We ran hybrid DFT (HSE06) on a statistically disordered mixed crystal of AlP0.969N0.031 [#216] and found that its computed SOC-corrected band gap is 2.21 eV and its computed bowing parameter b of the energy gap is 4.21 eV.
When a statistically disordered mixed crystal of (Y0.375In0.625)2O3 [#206] is calculated with hybrid DFT (HSE06), the computed SOC-corrected band gap is 3.53 eV.
When Ta3NbC4 [#65] is calculated with DFT (r2SCAN), the computed SOC-corrected band gap is 0.00 eV.
When a statistically disordered mixed crystal of YV0.75P0.25O4 [#141] is calculated with hybrid DFT (HSE06), the computed SOC-corrected band gap is 4.60 eV and the computed bowing parameter b of the energy gap is 4.13 eV.
When a statistically disordered mixed crystal of Ca2Ge0.125Si0.875O4 [#62] is calculated with hybrid DFT (HSE06), the computed SOC-corrected band gap is 5.84 eV, the computed smallest direct band-gap energy E_g,dir is 6.02 eV and the computed bowing parameter b of the energy gap is 0.31 eV.
Measurements on PtBi2 (Pa-3) find a band gap of 0 eV (β, a metal, no gap). When pyrite-type platinum dibismuthide is calculated with r²SCAN+rVV10, the computed SOC-corrected band gap is 0.00 eV.
When a random alloy of CuIn0.633Sc0.367O2 [R-3m] is calculated with hybrid DFT (HSE06), the computed SOC-corrected band gap is 2.38 eV, the computed minimum direct band gap over the sampled k-points is 4.25 eV and the computed bowing parameter b of the energy gap is 0.81 eV.
We ran hybrid DFT (HSE06) on a statistically disordered mixed crystal of (Lu0.1Bi0.9)2Sn2O7 [#227] (remark: The cell didn't keep the structure that is given, since the atoms of one kind of site moved 0.35 Å together, so its values are those of a distorted form) and found that its computed SOC-corrected band gap is 3.59 eV and its computed smallest direct band-gap energy E_g,dir is 4.42 eV.
We ran hybrid DFT (HSE06) on a statistically disordered mixed crystal of Cu2ZnSiSe3S [#31] and found that its computed SOC-corrected band gap is 1.89 eV and its computed bowing parameter b of the energy gap is 0.14 eV.
We ran DFT (r2SCAN) on RuRhZnSn [#216] and found that its computed SOC-corrected band gap is 0.00 eV.
We ran hybrid DFT (HSE06) on a statistically disordered mixed crystal of ZnCdTe (75% Zn) [#186] and found that its computed SOC-corrected band gap is 1.83 eV and its computed bowing parameter b of the energy gap is 0.33 eV.
We ran hybrid DFT (HSE06) on a random alloy of Ga1.5Sb0.5O3 [C2/m] (remark: The cell didn't keep the structure that is given, since its atoms moved up to 1.4 Å from their sites, so its values are those of a distorted form) and found that its computed SOC-corrected band gap is 2.86 eV.
We ran hybrid DFT (HSE06) on a statistically disordered mixed crystal of As2S2.688Se0.312 [#14] and found that its computed SOC-corrected band gap is 2.62 eV, its computed smallest direct band-gap energy E_g,dir is 2.88 eV and its computed bowing parameter b of the energy gap is 0.32 eV.
We ran hybrid DFT (HSE06) on a statistically disordered mixed crystal of SrW0.65Mo0.35O4 [#88] and found that its computed SOC-corrected band gap is 5.42 eV and its computed bowing parameter b of the energy gap is 1.52 eV.
We ran hybrid DFT (HSE06) on a statistically disordered mixed crystal of Cu2Cd0.9Zn0.1GeTe4 [#121] and found that its computed SOC-corrected band gap is 0.50 eV, its computed smallest direct band-gap energy E_g,dir is 0.71 eV and its computed bowing parameter b of the energy gap is 0.10 eV.
We ran hybrid DFT (HSE06) on a random alloy of In0.75Ga1.25O3 [R-3c] and found that its computed SOC-corrected band gap is 3.53 eV, its computed smallest direct band-gap energy E_g,dir is 3.80 eV and its computed bowing parameter b of the energy gap is 1.65 eV.